crystal  symmetry  case  functional  remark  result
C14H14I6Sn  No. 9  at 3 GPa  r²SCAN+rVV10  -  hole conductivity effective mass (directional harmonic mean) 0.913 mₑ
C12H4F4Cl2O2  P-1  -  r²SCAN+D3(BJ)  -  formation energy -0.46 eV atom⁻¹
W2MoCo3  Pmm2  -  HISS  doubtful: the k-mesh, or the interpolation on it, may be too coarse  average DOS within approximately ±0.2 eV of the Fermi level 0.571 states/eV per atom
indium gallium magnesium sulfide (InGaMgS4)  No. 160  -  DFT-PBEsol  without LO-TO splitting  highest optical phonon frequency at Γ 385 cm⁻¹
barium iridium mercury nitride (Ba2IrHgN)  No. 123  -  MACE-MPA-0 (machine-learned potential)  -  bulk modulus 41 GPa
Li3ClI2  Imm2  -  DFT-r2SCAN  -  computed minimum vertical band gap 4.872 eV
TiW2Mn  P4/nmm  +2.4% biaxial strain in the (001) plane  DFT-r2SCAN  doubtful: two programs disagree under PBEsol  absorption index k at 589 nm 3.487
BaNb5O8  P4/m  -0.75% biaxial strain in the (001) plane  DFT-r2SCAN  -  average DOS within approximately ±0.4 eV of the Fermi level 0.163 states/eV per atom; strain energy per atom 1.864 meV atom⁻¹; average in-plane stress (tensile positive) -3.224 GPa